Calculated properties

[r²SCAN] GaP (001)–VSi2 interface: interface energy = 1.69 J/m²